DFT results

Crystal; Symmetry; System; observed; Method; Result
Ga4PN2Sb; #115; -; -; MACE-MPA-0 (machine-learned potential); lowest optical phonon at the zone centre (negative if imaginary) 44.10 cm⁻¹
OsRbF6; #166; -; -; DFT-HSE06; lowest optical phonon at the zone centre (negative if imaginary) -32.99 cm⁻¹
GaNi6Hf; #123; -; -; DFT-PBEsol; "lowest optical phonon at the zone centre (negative if imaginary) 125.3 cm⁻¹; resistivity from phonons at 300 K (in the basal plane) 18.93 μΩ cm; resistivity from phonons at 300 K (along c) 18.21 μΩ cm; electron-phonon coupling constant λ 0.121; electrons' mean free path at 300 K 12.67 nm"
K3H2F; #71; under 4.5 GPa; -; r²SCAN+D3(BJ); "lowest optical phonon at the zone centre (negative if imaginary) 112.4 cm⁻¹; mean electronic relative permittivity 2.458; long-wavelength refractive index (mean over directions) 1.568"
IrO2; #136; [100] axis strained uniaxially by -1%; -; PET-OMAD-S (machine-learned potential); lowest optical phonon at the zone centre (negative if imaginary) 161.7 cm⁻¹
YSH; P63/mmc; -2% biaxial strain in the (11-20) plane; -; DFT-HSE06; lowest optical phonon at the zone centre (negative if imaginary) 132.4 cm⁻¹
Pb2Ag2S3; #12; -; -; DFT-r2SCAN; lowest optical phonon at the zone centre (negative if imaginary) -64.41 cm⁻¹
CaBaSbF; #129; -; -; DFT-r2SCAN; lowest optical phonon at the zone centre (negative if imaginary) 43.81 cm⁻¹
Ag3PdSc4; #123; -; -; DFT-PBEsol; "lowest optical phonon at the zone centre (negative if imaginary) 60.08 cm⁻¹; resistivity from phonons at 300 K (in the basal plane) 21.16 μΩ cm; resistivity from phonons at 300 K (along c) 23.36 μΩ cm; electron-phonon coupling constant λ 0.388; electrons' mean free path at 300 K 4.804 nm"
PbBa2S3; #164; -; -; DFT-r2SCAN; lowest optical phonon at the zone centre (negative if imaginary) 27.80 cm⁻¹
PtFe2; Fm-3m; -; -; DFT-r2SCAN; lowest optical phonon at the zone centre (negative if imaginary) 167.4 cm⁻¹
K2RbP; #225; -; -; MACE-MPA-0+D3(BJ) (machine-learned potential); lowest optical phonon at the zone centre (negative if imaginary) 86.83 cm⁻¹
BiInCdTe; #160; -; -; PET-OMat-S (machine-learned potential); lowest optical phonon at the zone centre (negative if imaginary) 25.36 cm⁻¹
ScNi2Ge2; #139; -; -; MACE-MPA-0 (machine-learned potential); lowest optical phonon at the zone centre (negative if imaginary) 90.35 cm⁻¹
Mo3AsP2; #187; -; -; DFT-PBEsol; "lowest optical phonon at the zone centre (negative if imaginary) 145.7 cm⁻¹; resistivity from phonons at 300 K (in the basal plane) 13.58 μΩ cm; resistivity from phonons at 300 K (along c) 10.40 μΩ cm; electron-phonon coupling constant λ 0.285; electrons' mean free path at 300 K 9.323 nm"
InIrO4; #14; -; -; DFT-PBEsol; lowest optical phonon at the zone centre (negative if imaginary) 96.08 cm⁻¹
MgZr2Rh; P4mm; -; -; DFT-PBEsol; "lowest optical phonon at the zone centre (negative if imaginary) 128.1 cm⁻¹; resistivity from phonons at 300 K (in the basal plane) 16.82 μΩ cm; resistivity from phonons at 300 K (along c) 22.69 μΩ cm; electron-phonon coupling constant λ 0.219; electrons' mean free path at 300 K 12.21 nm"
ScNaS2O8; #164; -; ScNaS2O8 (β): refractive index = 1.565 (single crystal, at 589 nm, least principal value); DFT-PBEsol; "lowest optical phonon at the zone centre (negative if imaginary) -27.00 cm⁻¹; mean electronic relative permittivity 2.859; long-wavelength refractive index (mean over directions) 1.691; birefringence (extraordinary less ordinary index) -0.050"
In2LiSbTe2; #119; +1.5% biaxial strain in (110), no Poisson relaxation; -; DFT-HSE06; lowest optical phonon at the zone centre (negative if imaginary) 42.41 cm⁻¹
In4NAs3; Amm2; -1.5% biaxial strain in the (001) plane; -; DFT-PBEsol; lowest optical phonon at the zone centre (negative if imaginary) 34.14 cm⁻¹
BaTiP2O8; P-3m1; -; -; DFT-PBEsol; "lowest optical phonon at the zone centre (negative if imaginary) -79.52 cm⁻¹; mean electronic relative permittivity 3.718; long-wavelength refractive index (mean over directions) 1.928; birefringence (extraordinary less ordinary index) -0.082"
NiTi2Si; #123; -; -; SevenNet-l3i5 (machine-learned potential); lowest optical phonon at the zone centre (negative if imaginary) 101.1 cm⁻¹
IrPrSi; #129; -; -; PET-OMat-S (machine-learned potential); lowest optical phonon at the zone centre (negative if imaginary) 106.3 cm⁻¹
AlNaTe2; #5; -; -; DFT-PBEsol; "lowest optical phonon at the zone centre (negative if imaginary) 36.84 cm⁻¹; mean electronic relative permittivity 3.559; long-wavelength refractive index (mean over directions) 1.887"